First-principles data

Within HSE06 hybrid DFT, P(i) diffusion in ordered zinc-blende SiGe (q=-1) is found to have a migration barrier in all three dimensions of 0.71 eV.

Within r2SCAN+U, a neutral vacant Mn site (Va(Mn)) in rhodonite (MnSiO3) (Wyckoff 2i, x = 0.03, y = 0.12, z = 0.15, manganese-rich growth) is found to have a total magnetic moment change ΔM of -5 μ_B.

Sn on the In site (Sn(In)) in rhombohedral ZrIn3Sc3Se8 (R-3m, rhombohedral) (defect formation energy minimized over growth conditions) was studied in r2SCAN+rVV10 with HSE06 band edges, where its formation energy (EF = Eg/2) equals 1.30 eV.

Within r2SCAN+rVV10 with HSE06 band edges, Li on the Cd site (Li(Cd)) in tetragonal CdKSb (P4/nmm, tetragonal) (defect formation energy minimized over growth conditions) is found to have a ΔEf(q = 0) with the Fermi energy at the VBM of -0.03 eV and a ΔEf(q = -1) with the Fermi energy at the VBM of 0.01 eV.